Calculated properties

HfZrO4 (space group Pc), La on Hf's site next to Y on Zr's site, polar orthorhombic phase, Hf and Zr in alternate (001) planes, charge -1, spin 1/2, about C1 symmetry, nucleus: Zr with 7 O at 2.04 to 2.22 Å, 3.19 Å from the atom with the most spin | r²SCAN on HSE06 geometries (remark: this charge is never the stable one; the defect's images may have set the spin's place) | e²qQ/h (⁹¹Zr): 18.7 MHz | integrated spin magnetization in the atom's Voronoi volume: -0.006 electrons
m-ZrO2, W-on-Zr substitution, charge +1, spin 1/2, about C1 symmetry, nucleus: Zr with 7 O at 2.05 to 2.27 Å, 3.44 Å from the atom with the most spin | DD-PBE0 on HSE06 geometries (remark: not checked against measurements) | e²qQ/h (⁹¹Zr): -25.6 MHz